Computed values

When the reaction Ge (second layer) + Si (top layer) → Ge (top layer) + Si (second layer) (direct exchange between the top two layers; the two bonded atoms swap places directly, with no adatom or vacancy to help) on H/Si(001)-(2×1) with ε∥ = −3.0% (surface supercell of 2.22 nm²) is calculated with RPBE//r2SCAN+rVV10 (remark: not checked against measurements), the activation energy barrier (E_a) is 2.98 eV and the reverse barrier height E_b,rev is 2.92 eV.
When the reaction N-H* + butanal → N-(butanal·H)* on β-Si₃N₄(0001) with mixed OH/NH termination (6.0 and 6.0 groups per nm², respectively) (supercell area of 1.50 nm²) is calculated with ωB97M-V//r2SCAN+rVV10 (remark: r2SCAN+rVV10 missed its lab check on barriers; a lower path may exist; the slab has a lower form), the activation energy from the adsorbed state is 2.45 eV and the ΔE_TS (vs. separated reactants) is 1.66 eV.
When the reaction Si-H* + SiMe3(NMe2) → Si-SiMe3* + HNMe2 (SiMe3(NMe2) = (dimethylamino)trimethylsilane) on H-passivated 4H-SiC(0001) with one H atom per top-layer Si (supercell area of 0.98 nm²) is calculated with HSE06-D3(BJ)//r2SCAN+rVV10 (remark: r2SCAN+rVV10 missed its lab check on barriers; on the hexagonally stacked one of this polytype's two terraces), the activation energy from the adsorbed state is 2.71 eV and the ΔE_TS (vs. separated reactants) is 2.16 eV.
We ran rev-vdW-DF2//r2SCAN+rVV10 on the etch step (*Si)(*SiH)2Si(OH) + H2O(g) + NH3(g) → (*Si)(*SiH)Si(OH)2 + *SiH2 + NH3(g) (H2O breaking the Si-Si chain bond, with NH3 as the proton's relay) on Si(110), with one H on each top Si atom (1.25 nm² cell) (remark: r2SCAN+rVV10 missed its lab check on barriers) and found that its activation barrier relative to the adsorbed reactants is 2.14 eV, its transition state energy E_TS referenced to the free reactants is 1.22 eV and its backward barrier from the surface-bound products is 1.45 eV.
We ran HSE06-D3(BJ)//r2SCAN+rVV10 on the reaction OH* + H2 → H* + H2O on wz-CoO(0001) with 5.7 bridging OH nm⁻², as a model of the native oxide on cobalt (supercell area of 1.40 nm²) (remark: r2SCAN+rVV10 missed its lab check on barriers) and found that its activation energy from the adsorbed state is 0.38 eV and its ΔE_TS (vs. separated reactants) is 0.26 eV.
We ran rev-vdW-DF2//r2SCAN+rVV10 on the reaction Hf(NMe2)4 → Hf(NMe2)3* + NMe2* (Hf(NMe2)4 = tetrakis(dimethylamido)hafnium) on ruthenium (0001) surface with an ordered (2×2) oxygen adlayer in hcp hollows at 1/4 monolayer coverage (supercell area of 1.01 nm²) (remark: r2SCAN+rVV10 missed its lab check on barriers; crowded by its periodic images; the saddle may be that of another motion) and found that its activation energy from the adsorbed state is 0.36 eV and its ΔE_TS (vs. separated reactants) is -2.28 eV.
We ran HSE06-D3(BJ)//r2SCAN+rVV10 on the reaction Hf(NO3)4 → Hf(NO3)3* + NO3* on amorphous MoO₃ with 4.1 OH/nm² (model of the native oxide on Mo) (supercell area of 1.46 nm²) (remark: r2SCAN+rVV10 missed its lab check on barriers; a higher saddle may lie on the way; an unconfirmed saddle; one patch of a glass that a learned potential made) and found that its activation energy from the adsorbed state is 1.14 eV and its ΔE_TS (vs. separated reactants) is 0.26 eV.
When the reaction OH* + aniline → NHPh* + H2O on hydroxylated h-La₂O₃(0001) with 10.0 OH nm⁻² (supercell area of 1.20 nm²) is calculated with HSE06-D3(BJ)//r2SCAN+rVV10 (remark: r2SCAN+rVV10 missed its lab check on barriers; includes a rearrangement of the surface; the slab has a lower form; the surface has many forms, and lower ones may exist), the activation energy from the adsorbed state is 0.36 eV.
When the reaction C4H12NSi* + H2 → C4H13NSi + H* at a full inhibitor layer of bis(dimethylamino)dimethylsilane (bound by SiMe2(NMe2)2 + H* → SiC4H12N* + C2H7N; 2.1 per nm²) on amorphous SiO2 with 4.1 OH per nm² (1.45 nm² cell) is calculated with ωB97M-V//r2SCAN+rVV10 (remark: r2SCAN+rVV10 missed its lab check on layers' densities and losses; one patch of a glass that a learned potential made; the slab has a lower form), the activation energy from the adsorbed state is 2.74 eV, the ΔE_TS (vs. separated reactants) is 2.64 eV, the energy of the adsorbed products relative to the separated reactants is 1.06 eV, the ΔE_rxn (separated reactants → separated products) is 1.76 eV and the energy of desorption of the volatile product is 0.69 eV.
When the reaction OH* + aniline → NHPh* + H2O (surface group's replacement) on hydroxylated bixbyite Y2O3(111), with 3.1 bridging OH per nm² (1.94 nm² cell) is calculated with r2SCAN+rVV10 (remark: not checked against measurements; a higher saddle may lie on the way; the product isn't quite the equation's), the activation barrier relative to the adsorbed state is 0.86 eV, the relative energy of the transition state (zero = separated reactants) is -0.58 eV, the activation energy of the reverse reaction starting from an intermediate is 0.21 eV and the energetic span of the reaction path, desorption included (largest rise from any state to a later one) is 2.12 eV.
We ran rev-vdW-DF2//r2SCAN+rVV10 on the reaction HfCl4 → HfCl3* + Cl* (dissociative adsorption) on (2×1)-O/Mo(110) with 1/2 ML of O at 3-fold sites (surface supercell of 1.12 nm²) (remark: r2SCAN+rVV10 missed its lab check on barriers; a higher saddle may lie on the way; other bonds change too) and found that its reaction barrier referenced to the starting point of the path is 0.04 eV, its relative energy of the transition state (zero = separated reactants) is -2.10 eV and its reverse barrier height E_b,rev is 0.24 eV.
When the reaction MoCl5 → MoCl4* + Cl* at a full inhibitor layer of aniline (bound by aniline + OH* → C6H6N* + H2O; 3.9 per nm²) on amorphous Ta2O5 with 4.7 OH per nm² (1.27 nm² cell) is calculated with rev-vdW-DF2//r2SCAN+rVV10 (remark: not checked against measurements; from a constrained structure, not a true saddle; its electronic state is in doubt; one patch of a glass that a learned potential made; the adsorbed precursor is ionized, so this holds only at about one per cell; the constraint may raise the top; the slab has a lower form), the activation energy from the adsorbed state is 2.38 eV.
We ran rev-vdW-DF2//r2SCAN+rVV10 on the reaction Mo(C6H6)2 → Mo(C6H6)* + C6H6* at a full inhibitor layer of acetic acid (bound by AcOH → C2H3O2* + ½ H2; 7.4 per nm²), less one molecule per cell, on bare W(110) (1.48 nm² cell) (remark: not checked against measurements; a lower path may exist; a surface atom is drawn up, over an unknown barrier; from a constrained structure, not a true saddle; the inhibitors move aside, over an unknown barrier) and found that its activation energy from the adsorbed state is 8.77 eV.
When the reaction O-H* + (O)2Hf(C5H5)(NMe2)* → (O)3Hf(C5H5)* + HNMe2 (later ligand exchange; following O-H* + HfCp(NMe2)3 → O-Hf(C5H5)(NMe2)2* + HNMe2 and then O-H* + O-Hf(C5H5)(NMe2)2* → (O)2Hf(C5H5)(NMe2)* + HNMe2; the grafted Hf is bonded to three O of the surface) on hydroxylated m-HfO₂(1̄11) with 2.3 terminal and 2.3 bridging OH groups per nm² (surface supercell of 1.31 nm²) is calculated with RPBE//r2SCAN+rVV10 (remark: r2SCAN+rVV10 missed its lab check on barriers), the activation energy barrier (E_a) is 1.42 eV, the backward barrier from the adsorbed products is 1.63 eV and the energetic span of the reaction path, desorption included (largest rise from any state to a later one) is 1.42 eV.
When the reaction AsH3(g) → AsH2* + H* (dissociative adsorption) at the two atoms of one dimer (bare Si and bare Si) on adsorbate-free Si₀.₂₅Ge₀.₇₅(001)-(2×1) with its in-plane lattice constrained to that of Si (−3.0%) (surface supercell of 2.36 nm²) is calculated with HSE06-D3(BJ)//r2SCAN+rVV10 (remark: r2SCAN+rVV10 missed its lab check on barriers; one random arrangement of the alloy), the activation barrier relative to the adsorbed state is 0.66 eV, the relative energy of the transition state (zero = separated reactants) is -0.46 eV and the reverse barrier height E_b,rev is 2.05 eV.
We ran RPBE//r2SCAN+rVV10 on the reaction H* + H* → H2(g) (recombinative desorption) at neighbouring atoms of two dimers in one row (Si-H and Si-H) on Si(001)-2×1 surface with a single subsurface P atom beneath the reactive site, otherwise clean (surface supercell of 2.36 nm²) (remark: r2SCAN+rVV10 missed its lab check on barriers; a bare dimer is flat rather than buckled in some state; its electronic state is in doubt) and found that its activation energy barrier (E_a) is 2.40 eV and its backward barrier from the adsorbed products is 0.18 eV.
When the reaction N-H* + HfCp(NMe2)3 → N-Hf(NMe2)3* + CpH (HfCp(NMe2)3 = (cyclopentadienyl)tris(dimethylamido)hafnium) on AlN(0001) with 75% of the surface Al atoms bearing NH₂ and 25% bearing NH₃ (supercell area of 1.00 nm²) is calculated with optB88-vdW//r2SCAN+rVV10 (remark: r2SCAN+rVV10 missed its lab check on barriers; a lower path may exist; the polar slab has an unscreened field), the activation energy from the adsorbed state is 3.16 eV and the ΔE_TS (vs. separated reactants) is 2.17 eV.
We ran RPBE//r2SCAN+rVV10 on the reaction CH3* + H* → CH4(g) (recombinative desorption) at two neighbouring top atoms (In-CH3 and Ga-H) on GaN(0001) with H background coverage around the reaction site (H on 3 of every 4 surface atoms, 1.05 nm² slab cell) (remark: r2SCAN+rVV10 missed its lab check on barriers) and found that its activation energy barrier (E_a) is 2.45 eV and its backward barrier from the adsorbed products is 1.72 eV.
We ran HSE06-D3(BJ)//r2SCAN+rVV10 on the reaction O-H* + HfCl4 → O-HfCl3* + HCl (first ligand exchange) on hydroxylated α-Al2O3(0001), with 5.1 terminal OH and 5.1 bridging OH per nm² (simulation cell of area 1.37 nm²) (remark: r2SCAN+rVV10 missed its lab check on barriers; a higher saddle may lie on the way; other bonds change too) and found that its energy barrier relative to the adsorbed reactants is 1.54 eV and its overall barrier for reaction and desorption, taken as the largest uphill energy difference from any earlier to any later state is 1.54 eV.
When the reaction MoCl5 → MoCl4* + Cl* on amorphous WO₃ with 4.1 OH/nm² (model of the native oxide on W) (supercell area of 1.46 nm²) is calculated with optB88-vdW//r2SCAN+rVV10 (remark: r2SCAN+rVV10 missed its lab check on barriers; one patch of a glass that a learned potential made; the saddle may be that of another motion), the activation energy from the adsorbed state is 0.63 eV and the ΔE_TS (vs. separated reactants) is -0.82 eV.
We ran r2SCAN+rVV10 on the reaction C2H4(g) → C2H4* (addition to dangling bonds; one C atom bonds to each site) at neighbouring atoms of two dimers in one row (bare Ge and bare Ge) on 2×1 reconstruction of the clean Ge(001) surface (surface supercell of 2.56 nm²) (remark: this method missed its lab check on barriers) and found that its activation barrier relative to the adsorbed state is 0.36 eV, its relative energy of the transition state (zero = separated reactants) is -0.38 eV and its reverse barrier height E_b,rev is 0.82 eV.
We ran RPBE//r2SCAN+rVV10 on the etch step Br2(g) → Br (on 1 O and 2 Sr) + Br (on 2 Sr) (Br2 breaking its Br-Br bond) on bare tetragonal SrTiO3(001), SrO-ended (1.21 nm² cell) (remark: not checked against measurements) and found that its activation energy referenced to the starting configuration of the path is 0.00 eV, its apparent activation barrier relative to the separated reactants is -1.20 eV, its transition-state energy relative to the final state, E_TS − E_FS is 0.13 eV and its overall activation energy, taken as the largest climb from any state to a later one is 0.00 eV.
We ran r2SCAN+rVV10 on the reaction [C2H5O]* + MoO2Cl2 → Cl* + [C2H5O]MoO2Cl at a full inhibitor layer of ethanol (bound by EtOH → C2H5O* + ½ H2; 6.7 per nm²) on clean TiN (100) facet (supercell area of 1.78 nm²) (remark: not checked against measurements; its electronic state is in doubt; the adsorbed precursor is ionized, so this holds only at about one per cell) and found that its activation energy from the adsorbed state is 1.36 eV.
We ran RPBE//r2SCAN+rVV10 on the reaction Mg (adatom) + In (top layer) → Mg (top layer) + In (adatom) (an adatom's exchange into the top layer) on unpassivated clean InN(101̄0) surface (surface supercell of 1.61 nm²) (remark: not checked against measurements) and found that its activation energy barrier (E_a) is 0.76 eV and its activation energy of the reverse reaction starting from an intermediate is 1.80 eV.